Simulation summary

Calculations on amorphous SiO2 with F (rearranged, 4.1 O replaced per nm², 2 F added per O removed) (1.45 nm² slab cell) with HSE06//r2SCAN+rVV10 (remark: a rebuilt layer, which a real surface needn't reach; one patch of a glass that a learned potential made) yield a valence band maximum of the slab's upper half relative to vacuum of -10.31 eV and a conduction band minimum of the slab's upper half relative to vacuum of -1.99 eV. Calculations on AlN(10-10), with one F on each top Al and one H on each top N, after adsorbing 2.2 HF per nm² (0.93 nm² slab cell) with HSE06//r2SCAN+rVV10 (remark: a rebuilt layer, which a real surface needn't reach) yield a valence band maximum of the slab's upper half relative to vacuum of -7.03 eV and a conduction band minimum of the slab's upper half relative to vacuum of -1.82 eV.